Calculated properties

- Sr2GaCmO5 in #69: r²SCAN average volume of strontium atoms by Bader partitioning 15.9 Å3, average volume of gallium atoms by Bader partitioning 8.6 Å3, average Bader volume of Cm 16.8 Å3, average volume of oxygen atoms by Bader partitioning 14.1 Å3
- Au2Ca3Zn3 in #63: r²SCAN average volume of calcium atoms by Bader partitioning 15.0 Å3, average volume of gold atoms by Bader partitioning 31.7 Å3, average volume of zinc atoms by Bader partitioning 23.8 Å3
- AsO5S in #2: r²SCAN average volume of arsenic atoms by Bader partitioning 8.8 Å3, average volume of sulfur atoms by Bader partitioning 3.5 Å3, average volume of oxygen atoms by Bader partitioning 14.6 Å3
- Ac3FeGa2O9 in #164: r2SCAN+U average volume of iron atoms by Bader partitioning 7.0 Å3, average volume of gallium atoms by Bader partitioning 6.5 Å3, average volume of actinium atoms by Bader partitioning 19.8 Å3, average volume of oxygen atoms by Bader partitioning 11.8 Å3
- CaIrP in #26: r²SCAN average volume of calcium atoms by Bader partitioning 13.1 Å3, average volume of iridium atoms by Bader partitioning 25.1 Å3, average volume of phosphorus atoms by Bader partitioning 19.9 Å3
- Y2O2(CN2) (yttrium oxycyanamide) in #164: r²SCAN average volume of yttrium atoms by Bader partitioning 12.8 Å3, average volume of carbon atoms by Bader partitioning 7.5 Å3, average volume of oxygen atoms by Bader partitioning 14.0 Å3, average volume of nitrogen atoms by Bader partitioning 18.1 Å3
- Ti3Al2 in R-3m: r²SCAN average volume of titanium atoms by Bader partitioning 13.6 Å3, average volume of aluminum atoms by Bader partitioning 20.8 Å3
- Al13La16 in #189: r²SCAN average volume of lanthanum atoms by Bader partitioning 27.4 Å3, average volume of aluminum atoms by Bader partitioning 29.3 Å3
- Al5Si in #65: r²SCAN average volume of aluminum atoms by Bader partitioning 14.0 Å3, average volume of silicon atoms by Bader partitioning 23.1 Å3
- Au3Pt5 in #47: r²SCAN average volume of platinum atoms by Bader partitioning 16.1 Å3, average volume of gold atoms by Bader partitioning 16.0 Å3
- IrRhSe6 in #2: r²SCAN average volume of rhodium atoms by Bader partitioning 15.7 Å3, average volume of iridium atoms by Bader partitioning 18.0 Å3, average volume of selenium atoms by Bader partitioning 21.9 Å3
- Hf6NbRh5 in Immm: r²SCAN average volume of hafnium atoms by Bader partitioning 13.8 Å3, average volume of niobium atoms by Bader partitioning 19.2 Å3, average volume of rhodium atoms by Bader partitioning 21.4 Å3
- MnAu7 in Fm-3m: r²SCAN average volume of manganese atoms by Bader partitioning 11.6 Å3, average volume of gold atoms by Bader partitioning 18.2 Å3
- Ba2Ga2Al3 in C2/m: r²SCAN average volume of barium atoms by Bader partitioning 30.4 Å3, average volume of gallium atoms by Bader partitioning 32.8 Å3, average volume of aluminum atoms by Bader partitioning 23.0 Å3
- Sc(ClO4)2(OH)·H2O in #14: r2SCAN+rVV10 average volume of scandium atoms by Bader partitioning 8.6 Å3, average volume of hydrogen atoms by Bader partitioning 1.7 Å3, average volume of chlorine atoms by Bader partitioning 5.2 Å3, average volume of oxygen atoms by Bader partitioning 15.8 Å3
- Cr3GaS5 in #1: r²SCAN average volume of gallium atoms by Bader partitioning 26.4 Å3, average volume of chromium atoms by Bader partitioning 9.5 Å3, average volume of sulfur atoms by Bader partitioning 23.3 Å3